Task: estimate the r²SCAN result for BaNb2V2O11 (R-3m, No. 166).
Answer: barium 5p occupation number per atom 5.9, DOS-weighted average of E − E_VBM over occupied Ba 5p states -10.30 eV, niobium 4d occupation number per atom 2.4, DOS-weighted average of E − E_VBM over occupied Nb 4d states -3.77 eV, vanadium 3d occupation number per atom 2.9 and DOS-weighted average of E − E_VBM over occupied V 3d states -3.05 eV

Task: estimate the r2SCAN+U result for NaAc2WO6 (R-3).
Answer: oxygen 2p occupation number per atom 4.8 and DOS-weighted average of E − E_VBM over occupied O 2p states -4.07 eV

Q: What does r²SCAN give for BaPd2In5 (Immm, No. 71)?
A: The barium 5p occupation number per atom is 6.0, the centroid of the occupied Ba 5p PDOS (EF = 0) is -13.81 eV, the palladium 4d occupation number per atom is 9.3, the centroid of the occupied Pd 4d PDOS (EF = 0) is -3.29 eV, the indium 5s occupation number per atom is 1.2 and the centroid of the occupied In 5s PDOS (EF = 0) is -5.51 eV.

Task: estimate the r²SCAN result for monoclinic fergusonite-type HoNbO4.
Answer: holmium 5d occupation number per atom 1.1, DOS-weighted average of E − E_VBM over occupied Ho 5d states -2.94 eV, niobium 4d occupation number per atom 2.6, DOS-weighted average of E − E_VBM over occupied Nb 4d states -3.45 eV, oxygen 2p occupation number per atom 4.8 and DOS-weighted average of E − E_VBM over occupied O 2p states -2.15 eV

Task: estimate the r²SCAN result for InRh3O6 (Cmmm, No. 65).
Answer: indium 5s occupation number per atom 0.7, centroid of the occupied In 5s PDOS (EF = 0) -5.17 eV, indium 5p occupation number per atom 0.7, centroid of the occupied In 5p PDOS (EF = 0) -4.78 eV, rhodium 4d occupation number per atom 7.2 and centroid of the occupied Rh 4d PDOS (EF = 0) -2.30 eV

Q: What does r²SCAN give for TlCuPuS3 (Cmcm, No. 63)?
A: The plutonium 5f occupation number per atom is 5.1, the DOS-weighted average of E − E_VBM over occupied Pu 5f states is -1.38 eV, the sulfur 3p occupation number per atom is 4.5 and the DOS-weighted average of E − E_VBM over occupied S 3p states is -2.79 eV.

Q: What does r²SCAN give for Cs2HgPb (Cmcm, No. 63)?
A: The lead 6p occupation number per atom is 3.7 and the DOS-weighted average of E − E_VBM over occupied Pb 6p states is -1.03 eV.

Q: What does r2SCAN+rVV10 give for KCdPdCl6 (C2)?
A: The chlorine 3p occupation number per atom is 5.5 and the DOS-weighted average of E − E_VBM over occupied Cl 3p states is -2.41 eV.

Task: estimate the r²SCAN result for CdZnS2 (I-42d, No. 122).
Answer: cadmium 4d occupation number per atom 10, DOS-weighted average of E − E_VBM over occupied Cd 4d states -7.68 eV, zinc 3d occupation number per atom 10, DOS-weighted average of E − E_VBM over occupied Zn 3d states -5.99 eV, sulfur 3p occupation number per atom 5.2 and DOS-weighted average of E − E_VBM over occupied S 3p states -2.27 eV

Q: What does r²SCAN give for Ru3RhAl4 (P4/mmm, No. 123)?
A: The ruthenium 4d occupation number per atom is 7.6, the centroid of the occupied Ru 4d PDOS (EF = 0) is -2.14 eV, the rhodium 4d occupation number per atom is 8.5, the centroid of the occupied Rh 4d PDOS (EF = 0) is -2.86 eV, the aluminum 3p occupation number per atom is 2.0 and the centroid of the occupied Al 3p PDOS (EF = 0) is -3.82 eV.

Task: estimate the r²SCAN result for MgPd2Ag (P4/mmm, No. 123).
Answer: palladium 4d occupation number per atom 9.6, centroid of the occupied Pd 4d PDOS (EF = 0) -2.37 eV, silver 4d occupation number per atom 9.8 and centroid of the occupied Ag 4d PDOS (EF = 0) -4.58 eV

Q: What does r²SCAN give for YNiPd (Imma, No. 74)?
A: The yttrium 4d occupation number per atom is 2.1, the centroid of the occupied Y 4d PDOS (EF = 0) is -2.66 eV, the nickel 3d occupation number per atom is 8.9, the centroid of the occupied Ni 3d PDOS (EF = 0) is -1.62 eV, the palladium 4d occupation number per atom is 9.3 and the centroid of the occupied Pd 4d PDOS (EF = 0) is -3.68 eV.